zircon-type TaBO₄(110)/monoclinic La₂Si₂O₇(001) by r2SCAN+rVV10 -> work of separation 1.25 J m-2, minimum interfacial distance 2.00 angstrom, dipole-induced potential shift at the interface 0.978 eV
R-3 Te4O9(0001) on P-3m1 HfS2(0001) by r2SCAN+rVV10 -> work of separation 0.273 J m-2, minimum interfacial distance 3.23 angstrom, dipole-induced potential shift at the interface 0.0195 eV
tetragonal HgI₂(001)/orthorhombic Cs₂P₃(111) by r2SCAN+rVV10 -> work of separation 0.292 J m-2, minimum interfacial distance 3.70 angstrom, dipole-induced potential shift at the interface 2.02 eV
Fd-3m Si(100) on P43212 ZnP2(001) by r2SCAN+rVV10 -> work of separation 1.45 J m-2, minimum interfacial distance 2.30 angstrom, dipole-induced potential shift at the interface 0.675 eV
AlB2-type YSi₂(11-20)/fluorite-type PtIn₂(111) by r2SCAN+rVV10 -> work of separation 1.45 J m-2, minimum interfacial distance 2.39 angstrom, contact potential difference -0.487 eV
tetragonal Sr₃Ti₂O₇(001)/kesterite Cu₂ZnSnS₄(001), lattice match 2 by r2SCAN+rVV10 -> work of separation 1.17 J m-2, minimum interfacial distance 2.02 angstrom, dipole-induced potential shift at the interface -2.25 eV
bcc Na(110)/hexagonal MgB₂(10-11) by r2SCAN+rVV10 -> work of separation 1.02 J m-2, minimum interfacial distance 2.68 angstrom, contact potential difference -0.633 eV
tetragonal CoPt(100)/SiC(110) [F-43m] by r2SCAN+rVV10 (remark: this method failed a lab check: work of separation) -> work of separation 3.44 J m-2
P63/mmc BaNiO3(11-20) on Fm-3m CaO(100) by r2SCAN+rVV10 -> work of separation 0.826 J m-2, minimum interfacial distance 2.29 angstrom, dipole-induced potential shift at the interface 0.617 eV
rhombohedral RbLaS₂(0001)/trigonal HfS₂(0001) by r2SCAN+rVV10 -> work of separation 0.291 J m-2, minimum interfacial distance 3.23 angstrom, dipole-induced potential shift at the interface -2.97 eV
palmierite-type Ba₃V₂O₈(01-12)/cubic Li₂AgSb(110) by r2SCAN+rVV10 -> work of separation 0.755 J m-2, minimum interfacial distance 1.85 angstrom, dipole-induced potential shift at the interface -1.93 eV
tetragonal TeO₂(100)/rhombohedral Al₂O₃(01-12) by r2SCAN+rVV10 -> work of separation 0.759 J m-2, minimum interfacial distance 1.87 angstrom, dipole-induced potential shift at the interface -0.603 eV
Pnma IrGe(001) on P42/nmc ZrO2(001) by r2SCAN+rVV10 (remark: this method failed a lab check: work of separation) -> work of separation 0.908 J m-2
cubic DyH₂(110)/Ruddlesden-Popper Ba₂ZrS₄(001) by r2SCAN+rVV10 (remark: this method failed a lab check: work of separation) -> work of separation 1.06 J m-2
P-4m2 InGaAs2(100) [zincblende (110)] on C2/m Ga4GeO8(001) by r2SCAN+rVV10 -> work of separation 0.589 J m-2, minimum interfacial distance 1.86 angstrom, dipole-induced potential shift at the interface -0.585 eV
F-43m GaP(110) on R-3m RbNdO2(10-14) by r2SCAN+rVV10 -> work of separation 0.646 J m-2, minimum interfacial distance 1.85 angstrom, dipole-induced potential shift at the interface 2.09 eV